First-principles data

triclinic Ge5Si5C2 (P1, triclinic), neutral germanium-site vacancy (V(Ge)) (site 4 of 5), periodic cell with 24 atoms
functional: MS1
D(E) averaged from about 0.4 eV below to about 0.4 eV above EF: 0.186 states/eV per atom

trigonal SrBa2S3(10-10) surface (P-3m1, trigonal), thickness t = 15.2 Å
functional: HSE06
VBM depth below vacuum: 4.21 eV

tetragonal In2Pd4Ca(100) surface (I4/mcm, tetragonal), thickness t = 7.9 Å
functional: r2SCAN
mean nearest-neighbour distance: 2.756 Å
height difference between the highest and lowest nuclei in the film: 6.504 Å
minimum distance between any two atoms: 2.680 Å

tetragonal In2MgSr2(100) surface (P4/mbm, tetragonal), thickness t = 11.9 Å
functional: r2SCAN
workfunction: 2.54 eV

monoclinic HgCd5S6 (P2, monoclinic), bismuth at the sulfur position (Bi(S)) (next to 4 Cd), substituted fraction x = 1/12
functional: r2SCAN
ΔE_sub: 3.04 eV

Nb2W2S5Te3 (P3m1), neutral S-on-Te antisite (site 2 of 3), 36-atom cell, from the pure elements
functional: rVV10
E_form: -1.57 eV

spinel magnesium orthosilicate, platinum at the silicon position (Pt(Si)), substituted fraction x = 1/8
functional: PBEsol
ΔE_sub: 10.91 eV

tetragonal AlAg2(110) surface (P4/nmm, tetragonal), thickness t = 8.1 Å
functional: r2SCAN+rVV10
remark: doubtful
D(E) averaged from about 0.2 eV below to about 0.2 eV above EF: 0.328 states/eV per atom